DFT results

Formula, Space group, Functional, Maximum PM-phase persistent d-shell moment [μ_B], Largest unscreened (instantaneous) d-shell local moment [μ_B], Quasiparticle mass enhancement
NbAl, I41/amd, PBEsol+DMFT, 0.062, 1.745, 1.115